Simulation summary

amorphous Cu$_{50}$Ta$_{50}$ with one Ta atom replaced by Au (averaged over sites) was studied in PBEsol on r2SCAN geometries (remark: the same calculation in r2SCAN missed its lab check; a learned potential made the glass; only 2 sites gave a value; sites were chosen for an easy hop of the host's atom), where its ΔQ relative to Ta self-diffusion (ΔE$_{m}$ − E$_{b}$, vacancy mechanism, E$_{b}$ > 0 for attraction) equals 0.10 eV.
Within r2SCAN, amorphous Ir$_{45}$Ta$_{55}$ with one Ta atom replaced by Mo (averaged over sites) (remark: this method missed its lab check; a learned potential made the glass; only 2 sites gave a value; sites were chosen for an easy hop of the host's atom) is found to have a ΔQ relative to Ta self-diffusion (ΔE$_{m}$ − E$_{b}$, vacancy mechanism, E$_{b}$ > 0 for attraction) of 0.87 eV.
Cu on Ta's site in amorphous Ru50Ta50 (mean over sites) was studied in PBEsol on r2SCAN geometries (remark: the same calculation in r2SCAN missed its lab check; a learned potential made the glass; only 2 sites gave a value; sites were chosen for an easy hop of the host's atom), where its ΔQ relative to Ta self-diffusion (ΔE$_{m}$ − E$_{b}$, vacancy mechanism, E$_{b}$ > 0 for attraction) equals -0.27 eV.
amorphous Ru$_{50}$Ta$_{50}$ with one Ta atom replaced by Ru (averaged over sites) was studied in RPBE on r2SCAN geometries (remark: the same calculation in r2SCAN missed its lab check; a learned potential made the glass; only 1 site gave a value; sites were chosen for an easy hop of the host's atom), where its ΔQ relative to Ta self-diffusion (ΔE$_{m}$ − E$_{b}$, vacancy mechanism, E$_{b}$ > 0 for attraction) equals 0.28 eV.
Ru on Ta's site in amorphous Ni50Ta50 (mean over sites) was studied in RPBE on r2SCAN geometries (remark: the same calculation in r2SCAN missed its lab check; a learned potential made the glass; only 2 sites gave a value; sites were chosen for an easy hop of the host's atom), where its ΔQ relative to Ta self-diffusion (ΔE$_{m}$ − E$_{b}$, vacancy mechanism, E$_{b}$ > 0 for attraction) equals 0.93 eV.
amorphous Ta$_{4}$N$_{5}$ with one Ta atom replaced by Ga (averaged over sites) was studied in RPBE on r2SCAN geometries (remark: not checked against measurements; a learned potential made the glass; only 1 site gave a value; sites were chosen for an easy hop of the host's atom), where its ΔQ relative to Ta self-diffusion (ΔE$_{m}$ − E$_{b}$, vacancy mechanism, E$_{b}$ > 0 for attraction) equals -0.58 eV.
amorphous Cu$_{50}$Ta$_{50}$ with one Ta atom replaced by Ag (averaged over sites) was studied in PBEsol on r2SCAN geometries (remark: the same calculation in r2SCAN missed its lab check; a learned potential made the glass; only 2 sites gave a value; sites were chosen for an easy hop of the host's atom), where its ΔQ relative to Ta self-diffusion (ΔE$_{m}$ − E$_{b}$, vacancy mechanism, E$_{b}$ > 0 for attraction) equals -0.21 eV.
Within r2SCAN, amorphous Ta$_{36}$Si$_{14}$N$_{50}$ with one Ta atom replaced by In (averaged over sites) (remark: not checked against measurements; a learned potential made the glass; other atoms move most in some hops; some hops differ from the host atom's; only 1 site gave a value; sites were chosen for an easy hop of the host's atom) is found to have a ΔQ relative to Ta self-diffusion (ΔE$_{m}$ − E$_{b}$, vacancy mechanism, E$_{b}$ > 0 for attraction) of -1.27 eV.
Within PBEsol on r2SCAN geometries, amorphous Ru$_{50}$Ta$_{50}$ with one Ta atom replaced by Nb (averaged over sites) (remark: the same calculation in r2SCAN missed its lab check; a learned potential made the glass; only 2 sites gave a value; sites were chosen for an easy hop of the host's atom) is found to have a ΔQ relative to Ta self-diffusion (ΔE$_{m}$ − E$_{b}$, vacancy mechanism, E$_{b}$ > 0 for attraction) of -0.04 eV.
amorphous Ni$_{50}$Ta$_{50}$ with one Ta atom replaced by Al (averaged over sites) was studied in r2SCAN (remark: this method missed its lab check; a learned potential made the glass; only 2 sites gave a value; sites were chosen for an easy hop of the host's atom), where its ΔQ relative to Ta self-diffusion (ΔE$_{m}$ − E$_{b}$, vacancy mechanism, E$_{b}$ > 0 for attraction) equals 0.18 eV.
Within RPBE on r2SCAN geometries, Pt on Ta's site in amorphous Ta4N5 (mean over sites) (remark: not checked against measurements; a learned potential made the glass; other atoms move most in some hops; some hops don't start from their lowest state; some hops differ from the host atom's; sites were chosen for an easy hop of the host's atom) is found to have a ΔQ relative to Ta self-diffusion (ΔE$_{m}$ − E$_{b}$, vacancy mechanism, E$_{b}$ > 0 for attraction) of 0.22 eV.